Computed values

crystal	space group	system	theory	result
tetragonal LiO	P42/mnm	under biaxial strain of -3% in the (001) plane, other dimensions fixed	PBEsol	energy relative to the unstrained cell 6.798 meV/atom; mean in-plane stress, positive in tension -3.152 GPa
tetragonal Ga2Ni3W	P4/mmm	-	r²SCAN-L	density of states within about 0.2 eV of the Fermi level 0.631 states/eV per atom